Computed values

amorphous In-Zn oxide (In:Zn = 1:3), Zn atom (bonded to 3 O; to 4 O without the defect; 2.85 Å from the defect) at an O vacancy holding one H (charge +1; as H on metal; the missing O was bonded to 1 In and 3 Zn; nearest metals Zn at 2.0 Å, Zn at 2.1 Å, In at 2.4 Å, Zn at 2.8 Å and Zn at 3.4 Å)
functional: DFT-r2SCAN
remark: not checked against measurements; a learned potential made the glass; without the cell's charged background, about 0.2 eV higher per unit of positive charge; with the core hole its sign may differ
initial-state chemical shift of the Zn 1s binding energy from its mean in the defect-free film: 0.45 eV
change in the atom's initial-state Zn 1s binding energy on introducing the defect: 0.38 eV

diamond cubic Si (Fd3̄m), Cuᵢ, zero net charge, N↑ − N↓ = 1
functional: HSE06 (partly with r²SCAN force constants) + T-matrix
remark: not checked against measurements; leaves out scattering by the defect's spin or reorientation
lowest phonon scattering resonance frequency (sharp or broad) from phase-shift analysis: 2.1 THz

Ga-Zn-O in the amorphous phase (Ga:Zn at. ratio 5:1), O atom (bonded to 3 Ga at 1.84 to 1.88 Å), no defects, quench #7
functional: LAK on r²SCAN geometries
remark: such values missed their lab check; a learned potential made the glass
¹⁷O QCC (C_Q): 5.02 MHz

oxygen vacancy in amorphous Ga–Zn–O (Ga:Zn = 1:5)
functional: DD-PBE0
remark: a learned potential made the glass; not checked against measurements; in r2SCAN it would probably ionise first at most sites; a larger cell would probably lower r2SCAN's barrier at most sites
site-to-site spread (SD) of the lowest single-jump vacancy barrier, q = 0: 0.51 eV

wurtzite AlN, Va_Al–Hf_Al complex, defect charge -1, electron spin 1/2, point symmetry ~C1
functional: r²SCAN on HSE06 geometries
summed spin population Σρ(Al): 0.01 electrons
summed spin population Σρ(Hf): 0.00 electrons
summed spin population Σρ(N): 0.99 electrons

H_Si in δ-Ni₂Si(100) (Ni termination, depth 3.1 Å), b shortest, a intermediate, c longest axis, H at the side of the vacancy, vacancy formation counted
functional: BEEF-vdW on rescaled rev-vdW-DF2 geometries
remark: the same calculation in rev-vdW-DF2 missed its lab check on pure metals
segregation energy relative to the equivalent site 3.5 Å below the surface (negative if this site is favored): 0.25 eV

a-Sn-Zn-O (Sn:Zn = 2:1) containing an H_i defect, charge +1, hydroxyl O bonded to Sn at 2.02 and 2.09 Å, next O at 1.58 Å from H
functional: DFT-r2SCAN
remark: a learned potential made the glass; this method's wavenumbers just missed their lab check
ν_O-H (harmonic): 2955 cm-1
d_O-H: 1.002 angstrom
QTAIM charge of H: 0.63 e

substrate-free Hf₀.₅Zr₀.₅O₂ film with a thickness of 8 cation layers, cut parallel to the (011) plane of the polar Pca21 crystal, polarization along c, Hf and Zr on alternating planes, (1×2) surface cell of 75 Å² with 3 OH⁻ bound to the positive side and 3 H⁺ to the negative side
functional: PBEsol on r²SCAN+rVV10 geometries
remark: not checked against measurements; includes the effect of the field from its faces' net charge; it may have no barrier to the lower form; only metastable
surface excess energy per unit area relative to the parent crystal and gaseous H₂O at 0 K, averaged over both sides: 0.903 J m⁻²
formation energy relative to monoclinic P21/c bulk and gas-phase H₂O at 0 K: 319.4 meV per cation

α-cristobalite SiO2(101) with 4.9 F per nm², etch step (*O)3SiF + HF(g) + NH3(g) → (*O)2SiF2 + *OH + NH3(g) (HF breaking the Si-O back bond, with NH3 as the proton's relay), 1.63 nm² cell
functional: RPBE//r²SCAN+rVV10
remark: r2SCAN+rVV10 missed its lab check on barriers; a higher saddle may lie on the way; the saddle covers only a later part of the step; the saddle covers only part of the step
ΔE‡_rev (adsorbed products → TS): 0.67 eV

Rh(MeCp)(chd) adsorbed on Rh(211) precovered with 7.3 CO per nm², 1.78 nm² cell, chd: 1,3-cyclohexadiene
functional: r²SCAN+rVV10//rev-vdW-DF2
remark: the same calculation in rev-vdW-DF2 missed its lab check on clean surfaces; an adsorbate's ring lies on the surface, and has nearly left its metal; the slab's lower magnetic state isn't used
shift in adsorption energy vs. the clean surface (positive if weaker): 0.79 eV

cubic AsB (F4̄3m), Hᵢ, spin-polarized, total moment 1 μB at charge state 0 and 0 μB at charge state -1, not the lowest-energy structure but a metastable one at charge state -1
functional: DD-r²SCAN
remark: such barriers missed their lab check, and real ones can be far lower
E_b,n (classical, CC diagram, q = 0 before capture): 0.15 eV
E_b (Marcus), electron capture, q = 0: 0.06 eV

the reaction AlH2(acac)* → AlH2* + acac* on Pt(111), acac: acetylacetonate
functional: harmonic transition-state theory on RPBE//rev-vdW-DF2
remark: a bond is so stretched that an adsorbate may be little more than its pieces; the path may rise further; only an estimate, as no saddle converged; further bonds break past the saddle
base-10 logarithm of the per-site reverse rate constant in s⁻¹ at 300 °C and unit coverages: 5.2

cubic O₃Y₂ (Ia3̄), Hf_Y, charge 0, spin 1/2, on the Y site with 6 O at a mean 2.28 Å, about C1 symmetry, nucleus: O with 4 Y at 2.22 to 2.29 Å, 2.24 Å from the atom with the most spin
functional: DD-PBE0 on HSE06 geometries
a_iso(¹⁷O): -15.7 MHz
axial component of the ¹⁷O hyperfine tensor, (A∥ − A_iso)/2: -3.67 MHz
e²qQ/h for ¹⁷O: -0.86 MHz
Voronoi spin population of the atom: 0.067 electrons

Ga-substituted Pbca Hf₀.₅Zr₀.₅O₂ (antipolar orthorhombic), Ga/(all cations) = 12.5%, compensating O vacancy site fraction = 3.12%, epitaxially strained to the (001) plane of the polar phase at 0% biaxial strain, in its own lowest-energy orientation, single Hf₁₄Zr₁₄Ga₄O₆₂ SQS
functional: HSE06 on r²SCAN+rVV10 geometries
remark: not checked against measurements
ΔE_HOMO relative to the polar Pca2_1 film, aligned at the anions: 0.00 eV
CBM relative to the polar Pca21 film's CBM, anion-aligned: 0.01 eV

monoclinic Ga₂O₃, Ir_Ga, gallium site having 6 oxygen neighbours, mean distance 2.00 Å, excess of spin-up over spin-down worth 1 μB at charge +1 and 0 μB at charge 0
functional: DFT-r2SCAN
remark: such barriers missed their lab check, and real ones can be far lower
E_b,n (classical, CC diagram, q = +1 before capture): 0.15 eV
E_b (Marcus), electron capture, q = +1: 0.14 eV

monoclinic O₂Zr, Ti_Zr–N_O complex, charge 0, spin 1/2, on the O site with 3 Zr at a mean 2.09 Å, about C1 symmetry, nucleus: Ti with 6 O at 1.86 to 2.35 Å and 1 N at 1.96 Å, part of the defect, 1.96 Å from the atom with the most spin
functional: DFT-HSE06
remark: this charge is never the stable one
Voronoi spin population of the atom: -0.029 electrons
local s-channel spin population (PAW-sphere projection): -0.002 electrons
p-orbital spin population in the atom's PAW sphere: -0.001 electrons
d contribution to the site's PAW-sphere spin magnetisation: -0.032 electrons